Simulation summary

r2SCAN+rVV10 gives the reaction Si-O + NH3 → Si-NH2 + H-O of one molecule with one Si-O bond in La2Si2O7 in non-crystalline form (lowest located in a site search for this bond type) (remark: barely checked against measurements; a learned potential made the glass; probably about 0.2 eV too low, to judge by coupled cluster on molecules; the search is unsure in glasses with a metal; includes a lasting rearrangement of the glass) a transition-state energy relative to the gas-phase molecule and pristine glass of 0.39 eV.

r2SCAN+rVV10 predicts that the reaction Ge-S + HCl → Ge-Cl + H-S of one molecule with one Ge-S bond in amorphous GeS2 (at one 2.22 Å bond picked as typical, with the attacked Ge bonded to 4 S, and the leaving S to 2 Ge at an angle of 106° to the bond) (remark: barely checked against measurements; a learned potential made the glass; probably about 0.2 eV too low, to judge by coupled cluster on molecules) has a transition-state energy relative to the gas-phase molecule and pristine glass of 0.85 eV and an activation energy relative to the molecule's lowest-energy state next to the bond of 1.21 eV.